{"compound": "LaAgIn5", "space_group": "P4/mmm", "method": "HSE06", "volume [A^3/atom]": 25.9}
{"compound": "tetragonal Ge4 Hf1 Ta2 V4 Zr1", "space_group": "I4mm, #107", "method": "HSE06", "volume [A^3/atom]": 15.7}